Task: estimate the HSE06 hybrid DFT result for a substitutional Pd impurity (PdC) in cubic diamond (C) (charge -2, spin 1, about C3v symmetry, nucleus: C with 4 C at 1.52 to 1.55 Å, 4.0 Å from the atom with the most spin, mean of 3 alike).
Answer: principal ¹³C hyperfine coupling constant of smallest magnitude 9.68 MHz, intermediate-magnitude principal value of the ¹³C hyperfine tensor 9.78 MHz, ¹³C hyperfine tensor eigenvalue with the largest absolute value 12.6 MHz and core polarisation term of the ¹³C isotropic HFCC -0.70 MHz

Q: What does HSE06 hybrid DFT give for F on C's site next to Sc on Si's site in 4H-SiC in P63mc (4H polytype, charge -1, spin 1/2, on the hexagonal site of Si and the quasi-cubic site of C, about Cs symmetry, nucleus: C with 4 Si at 1.88 to 1.94 Å, 3.46 Å from the atom with the most spin, mean of 2 alike)?
A: The principal ¹³C hyperfine coupling constant of smallest magnitude is 38.0 MHz, the intermediate-magnitude principal value of the ¹³C hyperfine tensor is 38.4 MHz, the ¹³C hyperfine tensor eigenvalue with the largest absolute value is 48.7 MHz and the core polarisation term of the ¹³C isotropic HFCC is -2.52 MHz.